Calculated properties

* ZrSe (space group P63/mmc): PET-OMat-S (machine-learned potential) shear modulus (Hill average) 85.77 GPa, Young's modulus (Hill average) 208.6 GPa, elastic constant C11 203.2 GPa, elastic constant C12 75.06 GPa, elastic constant C13 74.36 GPa, elastic constant C33 251.8 GPa
* Fe2Pd3Ni3 (space group Pmmm): SevenNet-l3i5 (machine-learned potential) shear modulus (Hill average) 57.39 GPa, Young's modulus (Hill average) 154.7 GPa, Poisson's ratio (Hill average) 0.348, longitudinal speed of sound in a polycrystal 5.037 km/s, transverse speed of sound in a polycrystal 2.432 km/s, elastic Debye temperature 346.3 K
* BaZn$_{2}$O$_{3}$ (space group #71), using the SrZn$_{2}$O$_{3}$ cell parameters: PBEsol shear modulus (Hill average) 67.66 GPa, Young's modulus (Hill average) 178.3 GPa, Poisson's ratio (Hill average) 0.318, longitudinal speed of sound in a polycrystal 5.963 km/s, transverse speed of sound in a polycrystal 3.081 km/s
* ZnAs$_{2}$Te (space group #160): PET-OMAD-S+D3(BJ) (machine-learned potential) shear modulus (Hill average) 25.88 GPa, Young's modulus (Hill average) 67.78 GPa, elastic constant C11 89.80 GPa, elastic constant C12 46.03 GPa, elastic constant C13 37.88 GPa, elastic constant C33 110.4 GPa
* BaSi$_{4}$O$_{9}$ (space group #5): r2SCAN shear modulus (Hill average) 47.02 GPa, Young's modulus (Hill average) 128.4 GPa, Poisson's ratio (Hill average) 0.365, longitudinal speed of sound in a polycrystal 7.339 km/s, transverse speed of sound in a polycrystal 3.382 km/s
* Ta$_{5}$Mn$_{4}$Ir (space group #123): PBEsol shear modulus (Hill average) 100.8 GPa, Young's modulus (Hill average) 268.3 GPa, elastic constant C11 464.6 GPa, elastic constant C12 133.3 GPa, elastic constant C13 197.0 GPa, elastic constant C33 395.4 GPa
* OsCuC$_{5}$N$_{6}$O (space group #107): PET-OMat-S (machine-learned potential) shear modulus (Hill average) 14.26 GPa, Young's modulus (Hill average) 37.91 GPa, elastic constant C11 93.94 GPa, elastic constant C12 79.68 GPa, elastic constant C13 5.90 GPa, elastic constant C33 37.65 GPa
* GeSbSe (space group #12): PET-MAD-S 1.6+D3(BJ) (machine-learned potential) shear modulus (Hill average) 13.43 GPa, Young's modulus (Hill average) 33.79 GPa, Poisson's ratio (Hill average) 0.258
* Y$_{6}$ScAlN$_{8}$ (space group #10): PET-OMAD-S (machine-learned potential) shear modulus (Hill average) 110.5 GPa, Young's modulus (Hill average) 273.0 GPa, Poisson's ratio (Hill average) 0.236, longitudinal speed of sound in a polycrystal 7.515 km/s, transverse speed of sound in a polycrystal 4.420 km/s, elastic Debye temperature 617.7 K
* krypton (space group #166): r2SCAN+D3(BJ) shear modulus (Hill average) 1.90 GPa, Young's modulus (Hill average) 4.75 GPa, energy relative to the fcc structure 0.00 meV/atom, Poisson's ratio (Hill average) 0.249
* ZrPo (space group #194): PET-MAD-S 1.6 (machine-learned potential) shear modulus (Hill average) 37.08 GPa, Young's modulus (Hill average) 96.03 GPa, elastic constant C11 125.0 GPa, elastic constant C12 39.50 GPa, elastic constant C13 63.04 GPa, elastic constant C33 124.7 GPa
* Fe6Pd5Ni (space group Immm): MACE-MPA-0 (machine-learned potential) shear modulus (Hill average) 70.91 GPa, Young's modulus (Hill average) 186.1 GPa, Poisson's ratio (Hill average) 0.312, longitudinal speed of sound in a polycrystal 5.258 km/s, transverse speed of sound in a polycrystal 2.747 km/s, elastic Debye temperature 383.0 K
* FePd$_{2}$Ni$_{5}$ (space group #139): EAM (force field) shear modulus (Hill average) 52.92 GPa, Young's modulus (Hill average) 141.8 GPa, elastic constant C11 196.1 GPa, elastic constant C12 122.0 GPa, elastic constant C13 132.7 GPa, elastic constant C33 165.8 GPa
* Nb$_{3}$W$_{2}$Mo$_{4}$ (space group #164): r2SCAN shear modulus (Hill average) 110.1 GPa, Young's modulus (Hill average) 288.4 GPa, elastic constant C11 394.4 GPa, elastic constant C12 169.9 GPa, elastic constant C13 196.5 GPa, elastic constant C33 354.6 GPa
* TaV$_{5}$O$_{12}$ (space group #12): PET-OMat-S (machine-learned potential) shear modulus (Hill average) 107.8 GPa, Young's modulus (Hill average) 278.7 GPa, Poisson's ratio (Hill average) 0.292, longitudinal speed of sound in a polycrystal 8.218 km/s, transverse speed of sound in a polycrystal 4.452 km/s, elastic Debye temperature 672.5 K
* MgGeS$_{3}$ (space group #62): MACE-MPA-0 (machine-learned potential) shear modulus (Hill average) 21.78 GPa, Young's modulus (Hill average) 57.74 GPa, Poisson's ratio (Hill average) 0.325, longitudinal speed of sound in a polycrystal 4.953 km/s, transverse speed of sound in a polycrystal 2.520 km/s, elastic Debye temperature 316.8 K